{"compound": "WMoS2Te2", "system": "nanosheet", "method": "PBE", "remark": "doubtful", "ionization potential [eV]": 5.0}
{"compound": "Ga3AlN3Sb", "space_group": "Pmm2", "method": "PET-OMAD-S (machine-learned potential)", "lowest optical phonon at the zone centre (negative if imaginary) [cm⁻¹]": 30.19}